Computed values

Crystal	Case	Theory	Remark	Shortest distance from the molecule's N to the surface's H [Å]	Bader net charge of the adsorbate [e]
a-SiO2 slab with 4.1 surface OH per nm²	imidazole adsorbed, lateral cell area: 1.45 nm²	r²SCAN+rVV10	one patch of a glass that a learned potential made; the slab has a lower form	1.60	0.09
β-Si3N4(0001) with 6.0 OH and 6.0 NH per nm²	(ethylcyclopentadienyl)(pyrrolyl)ruthenium adsorbed, 1.50 nm² cell	r²SCAN+rVV10	the slab has a lower form	1.63	0.09